DFT results

Crystal; Method; Least direct gap by evGW0 [eV]
rosiaite-type CaSb2O6; evGW0 from r²SCAN; 6.43